Calculated properties

Within PBE+D3(BJ), a sheet of WAsBr [Pm] (2L) is found to have a density of electronic states g(E) within roughly 0.2 eV on either side of the Fermi level of 0.442 states/eV per atom.
A (11-20) slab of InTaS2 [P-6m2] (8.2 Å thick) was studied in PBEsol, where its density of electronic states g(E) within roughly 0.2 eV on either side of the Fermi level equals 0.559 states/eV per atom.
Within PBEsol, a (001) slab of iron monoboride (FeB) [Pnma] (4.0 Å thick) is found to have an E_vac − EF of 4.9 eV. In the lab, FeB (Pnma) shows a work function of 3.6 eV.
A (11-20) slab of NbSiC2 [R3m] (8.0 Å thick) was studied in optB88-vdW, where its density of electronic states g(E) within roughly 0.2 eV on either side of the Fermi level equals 0.295 states/eV per atom.
Al2NP [R3m] was studied in rVV10, where its computed gap between the highest occupied and lowest unoccupied levels equals 0.000 eV.
Within PBEsol, Ti substituting for Al in MgInAlO4 [R3m] (1 in 4) is found to have a unit-cell edge length a of 3.311 Å, a unit cell dimension c of 25.42 Å, a mean distance between the dopant and its 5 nearest neighbours of 1.942 Å and a volumetric strain based on volume per atom of 2.624 %.
SnZnCu2STeSe2 [P1] was studied in PBEsol, where its V/N equals 23 Å³ per atom.
Within PBEsol, the (010) surface of Ti2CrN3 [Immm] (8.4 Å film) is found to have a net magnetic moment μ of 0.4 μB/atom.
A neutral N vacancy (site 4 of 8) in SiGe5N8 [Pm] (28-atom cell, from the pure elements) was studied in PBE+D3(BJ) (remark: doubtful: it includes the strain energy of another functional's geometry), where its E_form equals 2.6 eV.
A neutral O vacancy (next to 2 Ti) in Pb2TiSnO6 [Amm2] (30-atom cell) was studied in HSE03, where its computed maximum bandgap in the neighbourhood of the Fermi energy equals 1.632 eV and its computed gap between the highest occupied and lowest unoccupied levels equals 0.988 eV.
Within SCAN, a sheet of arsenic triselenide (As2Se3) [C2/m] (3L) is found to have an E_vac − E_VBM of 5.3 eV.
Within HSE06@PBE, a sheet of monoclinic indium monoselenide [C2/m] (3L) is found to have a computed minimum vertical band gap of 2.011 eV. Experimentally, bulk InSe (layered) has a smallest direct gap of 1.42 eV (optical).
Within r²SCAN+D3(BJ), phosphorus on the selenium site (site 1 of 3) in Pt2SnSe6 [P-3m1] (site fraction 1/24) is found to have a unit-cell edge length a of 3.756 Å, a unit cell dimension c of 16.52 Å, a mean distance between the dopant and its 3 nearest neighbours of 2.393 Å and a volumetric strain based on volume per atom of -1.457 %.
A (110) slab of rock-salt cesium chloride (12.2 Å thick) was studied in PBE (remark: doubtful: it includes the strain energy of another functional's geometry), where its specific surface energy equals 0.2 J/m2.
Hf substituting for Y in YScCo4B4 [P4/mmm] (1 in 4) was studied in PBE, where its substitutional energy equals 0.2 eV.
Within optB88-vdW, a sheet of WMoS4 [Cm] (1 layer) is found to have an E_vac − E_CBM of 4.4 eV.
SnHgNb3Ta3 [R3] was studied in RPBE (remark: doubtful: it includes the strain energy of another functional's geometry), where its enthalpy of formation equals 0.1 eV/atom.
A neutral Al vacancy (site 1 of 3) in InAl5 [C2/m] (36-atom cell, In-rich) was studied in PET-MAD-S 1.6 (machine-learned potential), where its E_form equals 0.5 eV.
A sheet of SnSSe [Cm] (layer number N = 1) was studied in optB88-vdW (remark: doubtful), where its E_vac − E_VBM equals 6.3 eV.
A sheet of Ge4Te3Se was studied in vdW-DF-cx, where its E_vac − E_VBM equals 4.4 eV.
A neutral tin-on-platinum antisite in PtSn2S6 [P-3m1] (supercell of 36 atoms) was studied in PBE0@PBE, where its computed maximum bandgap in the neighbourhood of the Fermi energy equals 2.014 eV and its computed gap between the highest occupied and lowest unoccupied levels equals 2.014 eV.
Gallium on the germanium site in GST124 (GeSb2Te4) [R-3m] (site fraction 1/4) was studied in r²SCAN, where its density of electronic states g(E) within roughly 0.4 eV on either side of the Fermi level equals 0.452 states/eV per atom.
Within PBEsol, a (10-10) slab of Sn2ZnNi [P-3m1] (7.2 Å thick) is found to have a density of electronic states g(E) within roughly 0.2 eV on either side of the Fermi level of 0.649 states/eV per atom.
Within vdW-DF-cx, YOH [P4/nmm] is found to have a computed band gap of 2.0 eV. When YOH (fcc) is measured, the optical gap is 3.6 eV (film, direct allowed transitions, approximate value).